Relaxed structures from a DFT study of cleavage through a sheet of Se on Mo sites in the (100) plane of Mo (Im-3m); 2.52 Se per nm² or 1 per 4 primitive cells of the plane, neutral cell, cut between atomic planes 1.58 Å apart

They can include metastable forms, forms that only their symmetry keeps from distorting, and reference structures, such as a clean host or a free molecule. Many lattices were held, and may come from another functional. Learned potentials proposed many of the starting structures, and made any amorphous part.

A slab (39 Mo and 1 Se atoms), relaxed in r2SCAN with the first 8 atoms held:
40
Lattice="6.3028 0 0 0 6.3028 0 0 0 26.7" pbc="T T F"
Mo 1.576 1.576 12.553
Mo 4.727 1.576 12.553
Mo 1.576 4.727 12.553
Mo 4.727 4.727 12.553
Mo 0 0 14.128
Mo 3.152 0 14.128
Mo 0 3.151 14.128
Mo 3.152 3.151 14.128
Mo 1.401 1.401 6.358
Mo 4.905 1.749 6.36
Mo 4.556 4.555 6.363
Mo 1.749 4.905 6.36
Mo 3.16 0.009 7.793
Mo 3.143 3.142 7.794
Mo 0.009 3.16 7.793
Mo 6.295 6.294 7.792
Mo 1.575 1.575 9.409
Mo 4.73 1.579 9.409
Mo 1.579 4.73 9.409
Mo 4.725 4.725 9.411
Mo 3.15 3.149 10.955
Mo 6.302 3.15 10.956
Mo 3.151 6.301 10.956
Mo 6.301 6.3 10.955
Mo 1.58 1.58 15.723
Mo 4.726 1.578 15.721
Mo 1.578 4.725 15.721
Mo 4.727 4.727 15.723
Mo 0 0 17.219
Mo 3.153 0.001 17.239
Mo 0.002 3.153 17.239
Mo 3.151 3.151 17.305
Mo 1.555 1.554 18.909
Mo 4.753 1.554 18.908
Mo 1.555 4.753 18.908
Mo 4.752 4.752 18.911
Mo 6.302 3.145 20.242
Mo 3.146 6.301 20.242
Mo 6.3 6.299 20.241
Se 3.155 3.155 20.411

A periodic cell of the crystal with a sheet of the guest (Mo39Se), relaxed in r2SCAN with its height free:
{"group": "P4/mmm", "cell": {"a": 6.303, "c": 15.768}, "sites": [["Mo", "1b", 0, 0, 0.5], ["Mo", "2e", 0, 0.5, 0.5], ["Mo", "2g", 0, 0, 0.1014], ["Mo", "2g", 0, 0, 0.3013], ["Mo", "2h", 0.5, 0.5, 0.1007], ["Mo", "2h", 0.5, 0.5, 0.2984], ["Mo", "4i", 0, 0.5, 0.0998], ["Mo", "4i", 0, 0.5, 0.3001], ["Mo", "4j", 0.25, 0.25, 0], ["Mo", "8r", 0.2489, 0.2489, 0.3995], ["Mo", "8r", 0.2498, 0.2498, 0.1998], ["Se", "1d", 0.5, 0.5, 0.5]]}
